{"compound": "Ti2NSb", "space_group": "P63/mmc", "system": "(11-20) surface, 8.0 Å film", "method": "r²SCAN", "mean distance to the nearest neighbour [Å]": 2.224, "distance between the film's outermost nuclei [Å]": 7.338, "shortest distance between two atoms [Å]": 1.985}
{"compound": "UCuPO", "space_group": "P4/nmm", "system": "(100) surface, 7.4 Å film", "method": "PBEsol", "mean distance to the nearest neighbour [Å]": 2.223, "distance between the film's outermost nuclei [Å]": 5.881, "shortest distance between two atoms [Å]": 2.129}
{"compound": "MgHfZn", "space_group": "P4/nmm", "system": "(100) surface, 6.4 Å film", "method": "r²SCAN", "mean distance to the nearest neighbour [Å]": 2.785, "distance between the film's outermost nuclei [Å]": 5.042, "shortest distance between two atoms [Å]": 2.692}
{"compound": "(100) CuSn2GaO4 surface", "space_group": "C2/m, #12", "system": "slab thickness = 11.3 Å", "method": "HSE06", "mean distance to the nearest neighbour [Å]": 1.947, "distance between the film's outermost nuclei [Å]": 10.70, "shortest distance between two atoms [Å]": 1.861}